Calculated properties

CaIrGeSi₂ in I4mm; r²SCAN; computed band gap with spin-orbit coupling: 0.00 eV
NbV₂Sb in Ama2; r²SCAN; volume: 16.1 Å³ per atom
ordered In₃.₅Ga₀.₅Bi in C2/c; r²SCAN+rVV10; volume: 27.2 Å³ per atom
Cs₃NaU₂Te₆ in C2/m; r²SCAN+rVV10; electrons per atom (filled shells, Cs 5p): 6.0; band centre from the Fermi level (filled shells, Cs 5p): -9.18 eV; electrons per atom (filled shells, U 6d): 2.4; electrons per atom (filled shells, U 5f): 2.9; band centre from the Fermi level (filled shells, U 5f): -0.81 eV; electrons per atom (filled shells, Te 5s): 1.7
V₂CoNi in P4/mmm; r²SCAN; interband ε2 (3 eV): 23; interband ε2 (5 eV): 9.6
DyCu4In in F-43m; r²SCAN; interband ε2 (0.5 eV): 0.05; interband ε2 (0.75 eV): 4.5; interband ε2 (1 eV): 35; interband ε2 (1.25 eV): 54; interband ε2 (1.5 eV): 91; interband ε2 (2 eV): 36
CsRb₄KBi₂ in P6̄m2; r²SCAN+rVV10; formation energy: -0.47 eV per atom
BaFeBP2O9 in P-1; r²SCAN+U; formation energy: -2.63 eV per atom
BaPbMgTe₃ in P2₁/m; r²SCAN+rVV10; band centre from the valence band top (filled shells, Te 5s): -10.26 eV; electrons per atom (filled shells, Te 5p): 5.0; band centre from the valence band top (filled shells, Te 5p): -1.66 eV
Sc3Cu2Zn in P4/mmm; r²SCAN; bulk modulus: 91 GPa
HfRh₃Al₂ in P4/mmm; r²SCAN; colour CIELAB (L*): 78; colour CIELAB (a*): -2; colour CIELAB (b*): 10; colour CIELAB (C*): 10
YbMgCdP₂ in P3m1; r²SCAN shifted to the HSE06 gap; computed onset above band gap: 0.22 eV; onset of direct absorption at 10 per μm: 1.52 eV; direct absorption at 589 nm: 21 per μm; efficiency of an ideal solar cell 0.5 μm thick by direct absorption: 26.3 %